Simulation summary

* Ti4Si3Ge [Cmmm]: PBEsol E$_f$ -0.59 eV/atom
* rhombohedral HgZn$_3$S$_2$Te$_2$ [R3m]: PET-OMAD-S+D3(BJ) (machine-learned potential) E$_f$ -0.41 eV/atom
* monoclinic Ca$_6$Se$_5$ [C2/m]: PBEsol E$_f$ -1.82 eV/atom
* NaHI2 [I4/mcm]: SevenNet-0 (machine-learned potential) E$_f$ -0.64 eV/atom
* monoclinic HfNb$_2$MoC$_4$ [P2/m]: r2SCAN+SOC E$_f$ -0.62 eV/atom
* vacancy-ordered double perovskite cesium tellurium chloride: r2SCAN E$_f$ -1.52 eV/atom
* hexagonal Sr$_2$FeAuP$_2$ [P$\bar{6}$m2]: r2SCAN (remark: not the ground state; doubtful) E$_f$ -0.80 eV/atom
* Cd3ZnSe4 [R3m]: OFR2 E$_f$ -0.67 eV/atom
* hexagonal Ti$_4$ZnInN$_2$ [P$\bar{6}$m2]: PBEsol E$_f$ -1.18 eV/atom
* trigonal cadmium sulfide [P3$_2$21]: HSE06 (remark: doubtful: it includes the strain energy of another functional's geometry) E$_f$ -0.65 eV/atom; vs experimental value: CdS (P63mc): formation enthalpy -155 kJ/mol, or -0.803 eV/atom (298 K)
* rhombohedral MgY$_2$Te$_4$ [R$\bar{3}$m]: r2SCAN+D3(BJ) E$_f$ -1.45 eV/atom
* monoclinic Ca$_2$MgSe$_3$ [Cc]: LDA (remark: doubtful: it includes the strain energy of another functional's geometry) E$_f$ -1.55 eV/atom